DFT results

* NbRbP2O8 (space group C2/m): HSE06 avg. NN distance at the Nb site (6 neighbors) 1.948 Å
* Sr2LuNbO6 (space group C2/m): r²SCAN avg. NN distance at the Nb site (6 neighbors) 1.994 Å